Simulation summary

| compound | symmetry | system | theory | result | experiment |
|---|---|---|---|---|---|
| Cu3TaMg2As4 | P-42m | gap: HSE06, wavelength: 589, thickness: 500 | r²SCAN with independent particles and HSE06's gap, at long wavelengths | static refractive index in the independent-particle approximation 3.15; IPA birefringence Δn(0) in the static limit 0.115 | - |
| Zn2Sn2AsP3 | C2 | - | HSE06 | calculated band gap E_g 1.40 eV | - |
| RuTiYO6 | Pmn21 | - | r²SCAN | magnetic moment 0.00 μB per atom | - |
| BePt5Si2(001) surface | P4/nmm | - | r²SCAN | surface formation energy 1.32 J m⁻² | - |
| Cu4SiS5 | I-4 | - | r²SCAN | E_f -0.49 eV atom⁻¹ | - |
| MoZnBaF7 | P21/c | - | r²SCAN+U | density ρ 5.16 g/cm3; formation energy ΔE_cp relative to the most competing phases -6 meV/atom | - |
| GeSe2 | C2/c | - | HSE06+D3 | calculated band gap E_g 1.74 eV | GeSe2 (amorphous): optical gap 2.2 eV (optical absorption) |
| Al3GaS6(10-1) surface | Pc | - | r²SCAN | surface formation energy 0.58 J m⁻² | - |
| InBaP2N5 | P212121 | - | r²SCAN+rVV10 | K_0 124 GPa | - |
| AuCsSi2Cl6(110) surface | Pa-3 | - | r²SCAN | surface formation energy 0.09 J m⁻² | - |
| Au5Gd3O12 | P-1 | - | HSE06 | calculated band gap with SOC 2.94 eV | - |
| ZnMgLi5As3 | Cm | - | DD-RSH-CAM with spin-orbit coupling | calculated DD-RSH-CAM minimum direct gap minus fundamental gap 0.34 eV | - |